GFN1-xTB (tight binding) run on Sn3Si5 in R3m finished: bulk modulus = 66 GPa
PET-OMAD-S (machine-learned potential) run on In4B2P3Sb3 in P3m1 finished: bulk modulus = 65 GPa